Simulation summary

Ca6Sb2Te3 (space group No. 12) / r²SCAN+rVV10 / formation energy: -1.5 eV atom⁻¹
AgBi12In19O48 (space group No. 2) / r²SCANh / total magnetic moment per atom: 0.0 μ_B/atom
Sr23Si8XeO40 (space group No. 75) / r²SCAN / bulk modulus: 80 GPa
Pd2CuAl (space group I4/mmm), (213) surface / r²SCAN / surface energy σ: 1.7 J m-2
Ni24Ru3OsZn4 (space group Amm2) / r²SCAN / largest atomic magnetic moment: 1.17 Bohr magnetons / magnetization: 0.55 T / modulus of the electron spin polarization P(EF): 47 % / energy advantage of parallel spin alignment over the best alternative arrangement: 17 meV per magnetic atom
ScSbO3 (space group No. 160) / r²SCAN / total magnetic moment per atom: 0.0 μ_B/atom
Tl(IO3)(SeO4) (space group No. 4) / r²SCAN+rVV10 / ρ: 5.86 g/cc / formation energy with respect to competing phases: 38 meV per atom / E_coh: 3.21 eV atom⁻¹
anti-K2NiF4-type Ca4P2O / r²SCAN+rVV10 / formation energy: -1.9 eV atom⁻¹
Hf3Zr5O15 (space group No. 1) / r²SCAN / formation energy with respect to competing phases: 56 meV per atom
Zr3Tl2B4 (space group No. 164) / r²SCAN / ρ: 8.97 g/cc / formation energy with respect to competing phases: 86 meV per atom / E_coh: 5.78 eV atom⁻¹ / Fermi-level density of states: 0.42 per eV per atom
Mg7Ge9O24 (space group No. 1) / r²SCAN / ρ: 4.36 g/cc / formation energy with respect to competing phases: 41 meV per atom / E_coh: 5.10 eV atom⁻¹
YAlO3 (space group No. 57) / r²SCANh / calculated direct band gap: 6.83 eV / ρ: 5.41 g/cc / formation energy with respect to competing phases: 17 meV per atom; vs expt.: YAlO3 (Pnma): density = 5.37 g/cm³ (298 K, Ce-activated)
SrBi2O4 (space group Pnma) / r²SCAN+rVV10 / atomic volume: 16 Å^3/atom
ferroelectric LiTaO3 (space group No. 161) / r²SCAN / calculated Eg: 4.4 eV; vs expt.: band gap = 4.6 eV
SrC2 (space group No. 131) / r²SCAN / ρ: 3.11 g/cc / formation energy with respect to competing phases: 131 meV per atom / E_coh: 5.69 eV atom⁻¹; vs expt.: SrC2 (I4/mmm): density = 3.26 g/cm³ (X-ray density)
GaSb3O6(PO4)2 (space group No. 166) / DD-RSH-CAM with spin-orbit coupling / calculated smallest vertical gap relative to the band gap Eg, both from DD-RSH-CAM: 0.02 eV
Cd2Al2O5 (space group No. 9) / the study of doping limits (r²SCAN, against HSE06's band edges) / p-type Fermi-level pinning energy above the valence-band maximum: 0.84 eV / n-type pinning energy below the CBM: -0.36 eV
ZrGa2 (001) surface (space group No. 74) / r²SCAN / surface energy σ: 1.5 J m-2
Ba8Sr8Ca7GdMo8O47N (space group No. 1) / r²SCAN (remark: the magnetic order is undecided) / total magnetic moment per atom: 0.1 μ_B/atom
TiSnO4 (space group No. 60) / r²SCAN / ρ: 5.76 g/cc / formation energy with respect to competing phases: 39 meV per atom / E_coh: 5.78 eV atom⁻¹
V4Mo2N7 (0001) surface (space group No. 186) / r²SCAN / surface energy σ: 1.9 J m-2
Rb2UO4 (space group No. 139) / r²SCAN / bulk modulus: 59 GPa
NiPd2Pt2 (107) surface (space group No. 139) / r²SCAN / surface energy σ: 1.8 J m-2
HfNiGe (space group F-43m), (331) surface, no spin / r²SCAN+rVV10 (remark: may be polar) / surface energy σ: 2.7 J m-2
SrGe4O9 (space group P321), (10-10) surface / band alignment (HSE06, as a correction to r²SCAN) (remark: a learned potential puts a cut that couldn't be used 0.25 J/m² lower) / E_CBM − E_CBM(GaAs) at the HSE06 level: -0.01 eV / HSE06 valence band offset (hole barrier) from GaAs: 3.88 eV / minimum carrier injection barrier from GaAs at the lowest-energy surface in HSE06: -0.01 eV
YScCu4 (110) surface (space group No. 216) / r²SCAN / surface energy σ: 1.4 J m-2
LiMgCuAl (space group No. 216) / GGA-PBEsol / total magnetic moment per atom: 0.0 μ_B/atom
Lu2Hf2O7 (space group No. 12) / HSE / calculated Eg: 5.3 eV
PbSiO4 (space group I41/amd) / r²SCAN+rVV10 / ρ: 7.17 g/cc / formation energy with respect to competing phases: 117 meV per atom / E_coh: 5.11 eV atom⁻¹
In2TiO5 (space group No. 62) / r²SCAN / calculated direct band gap: 2.78 eV
Fe2Co3Al (space group No. 164) / r²SCAN / formation energy: -0.3 eV atom⁻¹
Sc2GaTe (space group P63/mmc), (10-10) surface / r²SCAN / workfunction: 4.1 eV